Computed values

With r²SCAN, we obtain for orthorhombic Sr₂Au₃P (space group No. 69) a partial DOS of Sr 4d states at EF per eV and Sr atom of 0.42, a partial DOS of Au 5d states at EF per eV and Au atom of 0.075 and a partial DOS of P 3p states at EF per eV and P atom of 0.37.